First-principles data

We ran PET-MAD-S 1.6 (machine-learned potential) on Zn3Hg2S4Se (I-4m2) (remark: without LO-TO splitting) and found that its maximum zone-center phonon frequency (no LO-TO splitting) is 299 1/cm.